Calculated properties

crystal & symmetry & functional & per-atom electron population of the occupied Ir(5d) states & iridium 5d band centre (filled states only, Fermi level at zero) [eV] & per-atom electron population of the occupied In(5s) states & indium 5s band centre (filled states only, Fermi level at zero) [eV] & per-atom electron population of the occupied In(5p) states & indium 5p band centre (filled states only, Fermi level at zero) [eV] \\
\hline
hexagonal Mg$_{3}$IrIn$_{3}$ & P6$_{3}$/mmc & r²SCAN & 8.5 & -2.71 & 1.3 & -5.58 & 2.4 & -3.20 \\